Q: What does r²SCAN+rVV10 give for Au4AgGa (space group Cmmm, No. 65)?
A: The density of states within about 0.2 eV of the Fermi level is 0.296 states/eV per atom.

Q: What does r²SCAN+D3(BJ) give for CH6N3O4Re (space group P-1) (remark: doubtful: two programs disagree under rVV10)?
A: The shortest distance from O to its first shell of neighbours is 1.737 Å.

Q: What does BEEF-vdW give for TiMoReTe6 (space group Cm, No. 8)?
A: The density of states within about 0.2 eV of the Fermi level is 0.313 states/eV per atom.

Q: What does DFT-r2SCAN give for Hf4ScGaN2 (space group P-6m2, No. 187)?
A: The lattice constant a is 3.222 Å, the lattice constant c is 14.63 Å, the density is 10.81 g/cm³, the mean distance to the nearest neighbour is 2.438 Å, the shortest distance from Hf to its first shell of neighbours is 2.220 Å and the longest distance from Hf to its first shell of neighbours is 2.270 Å.

Q: What does DFT-r2SCAN give for Mn5HgS4Se2 (space group P3m1)?
A: The magnetic moment is 2.1 μB per atom.

Q: What does TPSS give for Mo3S5Se (space group R3, No. 146)?
A: The calculated smallest direct gap is 0.549 eV.

Q: What does PET-OMat-S (machine-learned potential) give for Mn2Fe3Al (space group P4/mmm)?
A: The formation energy is -0.1 eV per atom.

Q: What does DFT-HSE06 give for PbTaNO2 (space group P4mm, No. 99) (remark: doubtful)?
A: The electron effective mass is 0.54 electron masses.